Calculated properties

1. tetragonal Mg6SrGe2 [P4/mmm]: r2SCAN reflectance (450 nm) 68 %, reflectance (550 nm) 68 %, reflectance (633 nm) 65 %, reflectance (650 nm) 63 %
2. Ba2Au3Zn6 [P-62m]: r2SCAN reflectance (450 nm) 63 %, reflectance (550 nm) 69 %, reflectance (633 nm) 69 %, reflectance (650 nm) 69 %
3. URh6In [P4/mmm]: r2SCAN reflectance (450 nm) 63 %, reflectance (550 nm) 63 %, reflectance (633 nm) 62 %, reflectance (650 nm) 62 %
4. TiFeCo2Ir2Al2 [P-4m2]: r2SCAN reflectance (450 nm) 56 %, reflectance (550 nm) 56 %, reflectance (633 nm) 53 %, reflectance (650 nm) 52 %
5. Ba3InSn8 [P3m1]: r2SCAN reflectance (450 nm) 68 %, reflectance (550 nm) 67 %, reflectance (633 nm) 68 %, reflectance (650 nm) 69 %
6. tetragonal Ni4Sr2GeP3 [P-4m2]: r2SCAN reflectance (450 nm) 31 %, reflectance (550 nm) 44 %, reflectance (633 nm) 54 %, reflectance (650 nm) 55 %
7. La2RhAu [R-3m]: r2SCAN reflectance (450 nm) 45 %, reflectance (550 nm) 52 %, reflectance (633 nm) 64 %, reflectance (650 nm) 64 %
8. Ca3Pd2Au2 [C2/m]: r2SCAN reflectance (450 nm) 38 %, reflectance (550 nm) 49 %, reflectance (633 nm) 59 %, reflectance (650 nm) 60 %
9. orthorhombic Bi4Pd4Ba3 [Immm]: r2SCAN+rVV10 reflectance (450 nm) 38 %, reflectance (550 nm) 39 %, reflectance (633 nm) 45 %, reflectance (650 nm) 45 %
10. BaCuAs2 [Cmcm]: r2SCAN reflectance (450 nm) 36 %, reflectance (550 nm) 37 %, reflectance (633 nm) 43 %, reflectance (650 nm) 44 %
11. tetragonal CuYAs2 [P4/nmm]: r2SCAN reflectance (450 nm) 41 %, reflectance (550 nm) 41 %, reflectance (633 nm) 48 %, reflectance (650 nm) 48 %
12. La2MgPt4Zn3 [P-4m2]: r2SCAN reflectance (450 nm) 45 %, reflectance (550 nm) 52 %, reflectance (633 nm) 58 %, reflectance (650 nm) 58 %